Computed values

We ran BEEF-vdW on CdSiBr6 in R-3 and found that its volume is 29 A^3/atom.

We ran GFN1-xTB (tight binding) on B3 N2 P1 in I$\bar{4}$m2 and found that its volume is 8 A^3/atom.